Simulation summary

r2SCAN predicts that Y2ZnAl (space group P4/mmm) has an electronic DOS in a window of about ±0.4 eV centered on the Fermi energy of 0.546 states/eV per atom. PBEsol predicts that orthorhombic ZrCu (space group Cmmm) has an electronic DOS in a window of about ±0.4 eV centered on the Fermi energy of 0.963 states/eV per atom. r2SCAN gives NiPtAl4 (space group Pmmn) (2 + 2 superlattice) an electronic DOS in a window of about ±0.4 eV centered on the Fermi energy of 0.398 states/eV per atom. HSEsol gives orthorhombic IrIn₄ (space group Fmmm) an electronic DOS in a window of about ±0.4 eV centered on the Fermi energy of 0.494 states/eV per atom.